DFT results

When Zr$_2$MoMg (P4/mmm, #123) is calculated with HSE, the calculated band gap is 0.00 eV.